Calculated properties

crystal  space group  theory  reflectivity at 450 nm [%]  reflectivity at 550 nm [%]  reflectivity at 633 nm [%]  reflectivity at 650 nm [%]
La<sub>2</sub>Zn<sub>2</sub>InGa  P3m1, no. 156  r²SCAN  62  54  55  56
Ni4AuIn  F-43m  r²SCAN  52  63  65  65
MnFeCoAl  F-43m  r²SCAN  41  55  56  56
Cu3Au  P63/mmc  r²SCAN  59  67  69  69
Pd<sub>2</sub>PtSn<sub>2</sub>  Cmc2<sub>1</sub>, no. 36  r²SCAN  52  57  57  57
Sr<sub>2</sub>Au<sub>4</sub>GeSi<sub>3</sub>  P-4m2, no. 115  r²SCAN  44  51  58  60
Ba3Pd4Zn2  C2/m  r²SCAN  45  43  47  49
HfSi<sub>2</sub>  P6<sub>2</sub>22, no. 180  r²SCAN  50  52  50  50
MnCr<sub>2</sub>SbO<sub>8</sub>  Cmmm, no. 65  r2SCAN+U  23  20  18  17
InTa<sub>3</sub>Se<sub>6</sub>  P6<sub>3</sub>/mcm, no. 193  r2SCAN+rVV10  34  33  31  31
ErCu2Si2  I4/mmm, No. 139  r²SCAN  47  46  54  54
Y<sub>2</sub>Bi<sub>2</sub>O  C2/m, no. 12  r2SCAN+rVV10  40  41  40  40